First-principles data

MgO (magnesium oxide), interstitial O (O(i)), charge 0 by DFT (r2SCAN) (remark: such values missed their lab check, which had only other elements) -> mean initial-state Mg 2p binding energy shift of 3 atoms at 1.9 Å from the defect centre, relative to the pristine crystal -0.13 eV, mean initial-state Mg 2p binding energy shift of 3 atoms at 2.7 Å from the defect centre, relative to the pristine crystal -0.13 eV, initial-state Mg 2p BE shift vs. pristine bulk (one atom, 2.9 Å from defect center) -0.03 eV